Simulation summary

HSE06 hybrid DFT run on Co2NiPd [P-6m2] finished: net magnetization = 1.24 μB per atom
DFT (PBEsol) run on CoFeNi3Pd3 [P4mm] finished: net magnetization = 0.97 μB per atom